Crystal	Case	Functional	Remark	Total energy minus that of the AcB CbA stacking [meV per unit cell]	Interlayer distance between facing atomic planes [angstrom]
bilayer of ZrSSe (S-Zr-Se from the bottom) on ZrSSe (Se-Zr-S from the bottom) in AcB BaC stacking	stacking notation starts at the bottom, capitals mark anions	optB86b-vdW	not checked against measurements; sensitive to the choice of valence shells	48.37	3.451